Simulation summary

PBE run on MnVH6 [F-43m] finished: density = 3.86 g/cm³, cohesive energy = 2.78 eV/atom
r2SCAN+rVV10 run on AgRhP2S6 [P-31c] finished: density = 3.86 g/cm³, energy above competing phases = 37 meV/atom, cohesive energy = 3.81 eV/atom
PBE run on MnGdCl [P6_3/mmc] finished: density = 5.55 g/cm³, energy above competing phases = 0 meV/atom, cohesive energy = 4.06 eV/atom, states at Fermi level = 0.31 per eV per atom
r2SCAN+rVV10 run on SnCaBr4 [C2/m] finished: density = 4.01 g/cm³, energy above competing phases = 23 meV/atom, cohesive energy = 3.48 eV/atom
r2SCAN+U run on manganese(III) fluoride [Imma] finished: density = 3.37 g/cm³, energy above competing phases = 22 meV/atom, states at Fermi level = 0.14 per eV per atom; vs lab value: MnF3 (triclinic, distorted rhombohedral, P-1): density 3.66 g/cm³ (powder, X-ray diffraction)
r2SCAN+U run on MnSiB2O6 [R-3] finished: density = 3.84 g/cm³
r2SCAN run on TiCaN2 [P4/nmm] finished: density = 3.58 g/cm³, cohesive energy = 5.73 eV/atom
r2SCAN run on Lu2FeNi3Al2 [Pn-3m] finished: density = 8.94 g/cm³, energy above competing phases = 160 meV/atom, cohesive energy = 4.69 eV/atom, states at Fermi level = 0.75 per eV per atom
r2SCAN+U+rVV10 run on CoTiCl5 [C2/m] finished: density = 2.97 g/cm³, energy above competing phases = 9 meV/atom
r2SCAN+rVV10 run on Sn3PbO8 [Pmmm] finished: density = 7.67 g/cm³, cohesive energy = 4.73 eV/atom
r2SCAN run on LaAgAs2 [P21/m], no spin finished: density = 7.15 g/cm³, cohesive energy = 4.09 eV/atom, states at Fermi level = 0.09 per eV per atom
r2SCAN+rVV10 run on Tl2MgC2O6 [R-3m] finished: density = 6.20 g/cm³, energy above competing phases = 9 meV/atom, cohesive energy = 5.24 eV/atom
r2SCAN+U run on CoTa2O6 [Fddd] finished: density = 7.56 g/cm³, energy above competing phases = 35 meV/atom
r2SCAN+U run on WFe4Ba3O12 [P312] finished: density = 4.75 g/cm³
PBE run on Mn5Ni2O12 [P-1] finished: density = 5.06 g/cm³, energy above competing phases = 26 meV/atom, cohesive energy = 4.98 eV/atom
r2SCAN+rVV10 run on Zn2CuCsSe3 [P4_2/mmc] finished: density = 5.51 g/cm³, energy above competing phases = 58 meV/atom, cohesive energy = 3.15 eV/atom
r2SCAN+U+rVV10 run on MnCsF4 [P4/mbm] finished: density = 4.39 g/cm³, energy above competing phases = 8 meV/atom
r2SCAN run on CoZrPH [P4/nmm] finished: density = 6.74 g/cm³, cohesive energy = 4.91 eV/atom, states at Fermi level = 0.25 per eV per atom
PBE run on Mg3OI4 [Ima2] finished: density = 2.98 g/cm³, energy above competing phases = 99 meV/atom, cohesive energy = 2.98 eV/atom
r2SCAN run on SrOsO2N [P2/m] finished: density = 8.79 g/cm³, energy above competing phases = 122 meV/atom, cohesive energy = 5.59 eV/atom, states at Fermi level = 0.20 per eV per atom
r2SCAN+D4 run on LiPt2O3(OH)3 [Cm] finished: density = 7.50 g/cm³
r2SCAN+rVV10 run on Cs3SbSe3 [P2_13] finished: density = 4.29 g/cm³, energy above competing phases = -77 meV/atom, cohesive energy = 3.05 eV/atom
r2SCAN run on Sn5Cu4K4Sb7 [P3m1], no spin finished: density = 4.98 g/cm³, cohesive energy = 2.89 eV/atom, states at Fermi level = 0.189 per eV per atom
r2SCAN run on LuLiGeO4 [P2/c] finished: density = 7.41 g/cm³, cohesive energy = 5.62 eV/atom